Computed values

Crystal & Space group & System & Method & Remark & Lowest optical-branch frequency at the BZ center (negative for an imaginary mode) [1/cm] \\
\hline
S & P3$_{2}$21 & - & PET-OMat-S+D3(BJ) (machine-learned potential) & doubtful: it relaxed to a cell whose proportions differ from the given one's by over 8% & 29.30 \\
Al5 As2 Bi1 P2 & R3m & -1% biaxial strain parallel to (0001) & PET-OMAD-S (machine-learned potential) & - & 35.37 \\
Bi2 S1 Sb2 Se1 Te4 & Cm & -1% [001] uniaxial strain & rVV10 & - & 31.34 \\
LaPtNi intermetallic & Imma & - & PET-OMat-S (machine-learned potential) & - & 63.58 \\